{"formula": "CuMgS2", "sg": "C2/m", "case": "(100) surface, 10.0 Å film", "xc": "GGA-PBEsol", "near-Fermi-level density of states (DOS, window half-width ≈ 0.2 eV) [states/eV per atom]": 0.471}
{"formula": "Sc3RuC4", "sg": "Immm", "xc": "r2SCAN+D3(BJ)-ATM", "near-Fermi-level density of states (DOS, window half-width ≈ 0.2 eV) [states/eV per atom]": 0.316}